1. wurtzite gallium(III) nitride, N monovacancy complexed with O at the N position, overall spin moment 0 μB when the defect charge is +2, 1 μB when it is +1, metastable arrangement when it is +2: r2SCAN + one-dimensional multiphonon theory with HSE06 coupling (remark: the pair isn't bound at some charges; other routes probably dominate; such values missed their lab check badly, and real capture can be far faster) direct multiphonon capture cross-section at 300 K (hole capture at charge +1) 1e-22 cm²
2. diamond (carbon), H interstitial defect complexed with a lattice vacancy, net magnetization 0 μB (q = +1), 1 μB (q = 0): DD-r2SCAN + one-dimensional multiphonon theory with HSE06 coupling (remark: may be a broken-symmetry spin state; other routes probably dominate; such values missed their lab check badly, and real capture can be far faster) direct multiphonon capture cross-section at 300 K (hole capture at charge 0) 2.2e-16 cm²
3. hexagonal lanthana, Bi at the La position, overall spin moment 0 μB when the defect charge is 0, 1 μB when it is -1, metastable arrangement when it is 0: DD-r2SCAN + one-dimensional multiphonon theory with HSE06 coupling (remark: one charge is never the lowest (negative U); from an extrapolated curve; other routes probably dominate; such values missed their lab check badly, and real capture can be far faster) direct multiphonon capture cross-section at 300 K (electron capture at charge 0) 7e-17 cm²
4. β-Ga2O3 (C2/m), Zn on Ga's site, on the Ga site with 4 O neighbours at a mean 1.84 Å, net spin 2 μB at charge +1 and 1 μB at charge 0, in a metastable form at charge 0: HISS + one-dimensional multiphonon theory with HSE06 coupling (remark: the host also self-traps holes; such values missed their lab check badly, and real capture can be far faster) direct multiphonon capture cross-section at 300 K (hole capture at charge 0) 5.3e-15 cm²
5. bixbyite indium(III) oxide, Zn at the In position, at the In site with 6 O neighbors (average distance 2.19 Å), spin moment 1 μB in the 0 charge state and 0 μB in the -1 charge state, with the 0 charge state in a metastable structure: DD-r2SCAN + one-dimensional multiphonon theory with HSE06 coupling (remark: the same atoms are lower as another defect; other routes probably dominate; such values missed their lab check badly, and real capture can be far faster) direct multiphonon capture cross-section at 300 K (electron capture at charge 0) 9.8e-21 cm²
6. zincite (zinc(II) oxide), Sb at the Zn position, overall spin moment 0 μB when the defect charge is +3, 1 μB when it is +2, metastable arrangement when it is +3: HISS + one-dimensional multiphonon theory with HSE06 coupling (remark: one charge is never the lowest (negative U); from an extrapolated curve; near or past the s-wave limit, so it only shows fast capture; such values missed their lab check badly, and real capture can be far faster) direct multiphonon capture cross-section at 300 K (electron capture at charge +3) 8.7e-13 cm²
7. zinc-blende GaAs (F-43m), interstitial N, net spin 1 μB at charge 0 and 0 μB at charge -1: DD-r2SCAN + one-dimensional multiphonon theory with HSE06 coupling (remark: such values missed their lab check badly, and real capture can be far faster) direct multiphonon capture cross-section at 300 K (electron capture at charge 0) 2.5e-15 cm²
8. cubic yttria, F at the O position, overall spin moment 1 μB when the defect charge is 0, 0 μB when it is -1, metastable arrangement when it is 0: DD-r2SCAN + one-dimensional multiphonon theory with HSE06 coupling (remark: it has rearranged away from the named sites; such values missed their lab check badly, and real capture can be far faster) direct multiphonon capture cross-section at 300 K (electron capture at charge 0) 9.6e-15 cm²